First-principles data

HfTeSe (P3m1), Cl substituting for Se, 1 in 9
functional: PBE+D3(BJ)
lattice constant a: 3.783 angstrom
c lattice constant: 6.384 angstrom
average nearest-neighbor distance at the 3-coordinate dopant site: 2.676 angstrom
lattice volume change on a per-atom basis: -0.337 %